{"formula": "CuAu-I ordered InGaAs₂", "case": "Zn_Ga–Te_As, alternating In and Ga (001) planes (real alloy largely random), charge state 0", "xc": "r2SCAN", "remark": "such values missed their lab check, which had only other elements; one k-point can split like atoms by about 0.3 eV", "initial-state Ga 2p core-level binding energy shift relative to the pristine crystal for an atom 3.5 Å from the defect center [eV]": 0.19, "initial-state chemical shift of the In 3d binding energy with respect to the defect-free host, averaged over 2 atoms located 3.5 Å from the center of the defect [eV]": 0.21, "initial-state chemical shift of the Ga 2p binding energy with respect to the defect-free host, averaged over 2 atoms located 4.3 Å from the center of the defect [eV]": -0.06, "initial-state In 3d core-level binding energy shift relative to the pristine crystal for an atom 4.4 Å from the defect center [eV]": -0.05, "initial-state chemical shift of the In 3d binding energy with respect to the defect-free host, averaged over 2 atoms located 5.1 Å from the center of the defect [eV]": -0.10, "initial-state Ga 2p core-level binding energy shift relative to the pristine crystal for an atom 5.2 Å from the defect center [eV]": -0.14}
{"formula": "GaAs (gallium arsenide)", "case": "Zn_Ga–O_As, in the q = 0 charge state", "xc": "r2SCAN", "remark": "such values missed their lab check, which had only other elements; one k-point can split like atoms by about 0.3 eV", "initial-state chemical shift of the Ga 2p binding energy with respect to the defect-free host, averaged over 3 atoms located 2.8 Å from the center of the defect [eV]": 0.62, "initial-state chemical shift of the Ga 2p binding energy with respect to the defect-free host, averaged over 2 atoms located 4.2 Å from the center of the defect [eV]": -0.09, "initial-state chemical shift of the Ga 2p binding energy with respect to the defect-free host, averaged over 3 atoms located 5.1 Å from the center of the defect [eV]": -0.08}
{"formula": "β-gallium oxide", "sg": "C2/m", "case": "Ti_Ga–Be_Ga, Ga site (4 × O, 1.84–1.87 Å) + Ga site (6 × O, 1.94–2.08 Å), q = 0", "xc": "r2SCAN", "remark": "such values missed their lab check, which had only other elements", "initial-state Ga 2p core-level binding energy shift relative to the pristine crystal for an atom 2.6 Å from the defect center [eV]": 0.09, "initial-state Ga 2p core-level binding energy shift relative to the pristine crystal for an atom 2.8 Å from the defect center [eV]": 0.22, "initial-state Ga 2p core-level binding energy shift relative to the pristine crystal for an atom 3.8 Å from the defect center [eV]": 0.18, "initial-state Ga 2p core-level binding energy shift relative to the pristine crystal for an atom 3.9 Å from the defect center [eV]": -0.14, "initial-state Ga 2p core-level binding energy shift relative to the pristine crystal for an atom 4.1 Å from the defect center [eV]": -0.06, "initial-state Ga 2p core-level binding energy shift relative to the pristine crystal for an atom 4.2 Å from the defect center [eV]": 0.16}